Ru(0001)/P21/c-HfO2(001)/Ru(0001) heterostructure in short circuit, 8 cation planes thick, clamped to the polar phase's lattice, twofold axis a along the polar phase's long axis, hcp Ru strained to fit the film, abrupt single-domain model | r²SCAN+rVV10 (remark: the same calculation in HSE06 missed its lab check; the electrode is strained by up to 6.4%) | (φn,top + φn,bottom)/2 1.46 eV | average p-type Schottky barrier height of the two interfaces 3.17 eV
w-AlN, defect pair of a Zn-for-Al substitution and a Zr-for-Al substitution (Zn_{Al}–Zr_{Al}), charge -1, spin 1/2, about Cs symmetry, nucleus: Zn with 4 N at 1.99 to 2.06 Å, part of the defect, 2.87 Å from the atom with the most spin | HSE06 (remark: the sign means little, as η is near 1) | eQV_zz/h (⁶⁷Zn) -13.8 MHz | asymmetry parameter η 0.93
Ga2O3 in the amorphous phase, O atom (bonded to 3 Ga; 3.06 Å from the defect) at interstitial H (charge -1; as H on metal; nearest metals Ga at 1.6 Å, Ga at 1.9 Å, Ga at 2.9 Å, Ga at 3.0 Å and Ga at 3.4 Å) | r2SCAN (remark: such values missed their lab check; a learned potential made the glass; usually not the lowest form at this charge; includes a lasting rearrangement of the glass) | oxygen-17 quadrupolar coupling C_Q 5.80 MHz | electric field gradient asymmetry parameter 0.42
intermediate of the gas-phase ligand exchange Rh(EtCp)(cod) + AlCl3 → Rh(cod)Cl + Al(EtCp)Cl2, singlet, with both the old and the new bonds; cod: 1,5-cyclooctadiene | ωB97X-D3(BJ) | length of the Rh–C bond that is cleaved in the reaction 2.36 angstrom | Mayer bond index of the Rh-C bond that the reaction cleaves 0.62 | length of the Al–Cl bond that is cleaved in the reaction 2.20 angstrom | Mayer bond index of the Al-Cl bond that the reaction cleaves 0.74 | distance between the Rh and Cl atoms that become bonded in the reaction 2.42 angstrom | Mayer bond order of the new Rh–Cl bond made by the reaction 0.49